## α-cristobalite SiO2(101) with 4.9 single silanols per nm², band of the O-H stretch of weakly hydrogen-bonded OH bonded to Si (the higher in wavenumber of 2 such; 2 modes per cell) at the reacting site before the step O-H* + Mo(NtBu)2(NMe2)2 → O-Mo(NtBu)2(NMe2)* + HNMe2, 1.6 nm² cell
r²SCAN+rVV10 results
average length of the stretching bonds: 0.964 Å
bond-parallel Cartesian force constant k∥ between the two bonded atoms: 48.9 eV/Å²
H-bond length d(H···O): 2.55 Å